First-principles data

r2SCAN run on MgFe2B2 (I4/mmm, tetragonal) finished: volumetric mass density = 5.25 g/cm3, energy relative to the most stable decomposition products = 99 meV atom⁻¹, energy of cohesion = 4.79 eV per atom, D(E_F) = 0.36 per eV per atom